DFT results

Crystal; System; Method; Remark; Energy above the polar orthorhombic phase (Pca2_1) [meV per formula unit]
cerium-doped Hf₀.₅Zr₀.₅O₂, antipolar orthorhombic phase (Pbca), dopant concentration 18.8% of cation sites; zero pressure, one Hf₁₃Zr₁₃Ce₆O₆₄ SQS; DFT (PBEsol); not checked against measurements; -1.3
tetragonal ZrO₂ (P42/nmc) whose cation sites are 6.25% Y and 6.25% Ga and whose O sites are 3.12% vacant for charge compensation; zero pressure, one Zr₂₈Y₂Ga₂O₆₂ SQS; DFT (PBEsol); the same calculation in r2SCAN+rVV10 missed its lab check; -29.5
ZrO₂ with the monoclinic P21/c structure and 3.12% cationic substitution by Ge; zero pressure, one Zr₃₁GeO₆₄ SQS; DFT (PBEsol); not checked against measurements; -49.3
P42/nmc Y:ZrO₂ (12.5% Y on the cation sublattice, 3.12% compensating V_O on the O sublattice, dopants filling adjacent (010) cation planes in sequence, indexed in the polar-phase cell); variable-cell relaxation to zero stress, Zr₂₈Y₄O₆₂ supercell; DFT (PBEsol); "the same calculation in r2SCAN+rVV10 missed its lab check; the polar phase is strongly distorted"; -20.8